DFT results

Sc2O2Te (P-3m1, no. 164); HSE06 (remark: doubtful); theoretical VBM–CBM gap: 0.4 eV
InAl3Sb4 (Pmm2), -1.6% uniaxial strain along [100]; r2SCAN; static εr: 13
CoAlSi (P21/m, no. 11); LDA; bulk modulus K: 159 GPa
In4Al3As2Sb5 (R3m, no. 160), +3% [0001] uniaxial strain; HSE06; theoretical VBM–CBM gap: 0.0 eV
Ba4C3F (Pm-3m, no. 221); HISS; theoretical VBM–CBM gap: 0.0 eV
D022 TaAl3 (I4/mmm, no. 139); HISS+SOC; DOS within ~0.2 eV of EF: 0.101 states/eV per atom
ZnPd3Cu4 (Im-3m, no. 229); r2SCAN (remark: doubtful: the cell and its end members may not have kept one structure); mixing enthalpy with respect to Pm-3m PdCu and Pm-3m ZnCu: -41.48 meV/atom
TlGaCl2F4 (C2/m, no. 12); r2SCAN+D3(BJ)-ATM (remark: without LO-TO splitting); maximum zone-center phonon frequency (no LO-TO splitting): 519 cm⁻¹
Lu2PdAg (P4/mmm), +1.5% uniaxial strain along [110], other dimensions held; LDA (remark: doubtful); DOS within ~0.2 eV of EF: 0.584 states/eV per atom; average band velocity magnitude at EF: 6.429 10⁵ m/s
FrIrF6 (R-3, no. 148); r2SCAN+rVV10; largest atomic spin magnetic moment: 1.066 μ_B
TlAlCl2F4 (C2/m, no. 12); TASK; me*: 1.26 m_e
BaMg5P4 (P-3m1, no. 164), +1.5% [1-100] uniaxial strain; HSE06; theoretical VBM–CBM gap: 1.5 eV